First-principles data

r2SCAN gives Mo4 Nb1 Ta3 in Im-3m, no. 229 a volume of 16.6 Å³ per atom.
SG4 gives a neutral native silicon interstitial in La2 Ru5 Si4 in Fmmm, no. 69 (33-site supercell, all Δμ = 0 relative to the elemental phases) (remark: doubtful: it includes the strain energy of another functional's geometry) a formation energy of 1.04 eV.